DFT results

With DFT-PBEsol, we obtain for SrCaIr2O6 (C2/m) (2 + 2 superlattice) (remark: doubtful) a formation energy of -1.75 eV per atom.
With WC, we obtain for AgNiIn2 (P-6m2, no. 187) a calculated E_gap of 0.00 eV.
With vdW-DF, we obtain for HfNiAuSi2 (I-4m2, no. 119) (remark: doubtful: it includes the strain energy of another functional's geometry) a formation energy of -0.21 eV per atom.
Calculations on Pb3SnSe2S2 (Pmm2, no. 25) (periodic 1/1 multilayer) with DFT-r2SCAN (remark: doubtful) yield a hole effective mass (harmonic mean over directions) of 0.152 mₑ.